Computed values

Crystal, Space group, System, Theory, Remark, Result, lab value
KS3U, P63/mmc, -, r2SCAN, -, bulk modulus 31 GPa, -
Mg6Cd2SeS7, P3m1, -, r2SCAN, -, density 2.94 g/cm³; cohesive energy 3.64 eV/atom, -
InGaAsP, R3m, -, HSE06, -, theoretical least direct gap 0.71 eV; theoretical band gap with spin-orbit coupling 0.59 eV, -
TaNbNi4Zn2, P4/mmm, -, r2SCAN, -, volume 12.9 Å³ per atom, -
AgP3Si2, Imm2, -, HSE06, -, theoretical band gap 0.33 eV, -
S5Tl2, P212121, -, HSE06, -, theoretical band gap 2.40 eV, S5Tl2 (phase not stated): band gap = 1.5 eV
ordered W0.5Mo0.5S2, P-6m2, "temperature: 300, mass of: W, mass: 96.0", "Boltzmann equation in r2SCAN+rVV10, with W's mass set to 96", -, "share of the lattice thermal conductivity that is tunnelling between modes at 300 K by the Boltzmann equation in r2SCAN, with one element's mass changed 0.00 %; share of the heat-carrying phonons' scattering that is by four-phonon collisions at 300 K by the Boltzmann equation in r2SCAN, with one element's mass changed 2.0 %; free path beyond which half of the heat is carried at 300 K by the Boltzmann equation in r2SCAN, with one element's mass changed 186.8 nm; lattice thermal conductivity along a at 300 K by the Boltzmann equation in r2SCAN, with one element's mass changed 117.40 W/(m K); lattice thermal conductivity along b at 300 K by the Boltzmann equation in r2SCAN, with one element's mass changed 117.40 W/(m K); lattice thermal conductivity along c at 300 K by the Boltzmann equation in r2SCAN, with one element's mass changed 3.42 W/(m K)", -
B4HfSc, P6/mmm, (20-23)-oriented surface, r2SCAN, -, surface energy 3.11 J/m², -
nantokite (ClCu), -, (311)-oriented surface, r2SCAN+rVV10, perhaps lowered by a distortion, surface energy 0.34 J/m², -
AgBi2Se5SnTl, R3m, -, r2SCAN+rVV10, -, bulk modulus 51 GPa, -
TlIn3Te4, I422, -, r2SCAN, -, shear modulus 13 GPa; Young's modulus 33 GPa, -
CaLiO4P, P31c, -, PBEsol, -, largest longitudinal piezoelectric stress coefficient 0.87 C/m²; largest longitudinal piezoelectric strain coefficient 13.4 pC/N; largest longitudinal piezoelectric voltage coefficient 122.0 mV m/N; largest piezoelectric shear coefficient 24.3 pC/N; hydrostatic piezoelectric coefficient 9.0 pC/N; largest coupling of a longitudinal thickness vibration 7.0 %, -
C3NOScZr4, R3m, -, r2SCAN, -, formation energy -1.65 eV per atom, -
Cs2TeO3, P-3, -, r2SCAN, -, electronic permittivity by r2SCAN 2.80, -
NiZn2, Cmcm, -, "r2SCAN, at 300 K with vibrations", -, volume at 300 K with vibrations by r2SCAN 12.41 Å³ per atom, -
Ir2O12Sc2Sr3, P42/n, -, r2SCAN, -, net magnetic moment 0.00 μB per atom, -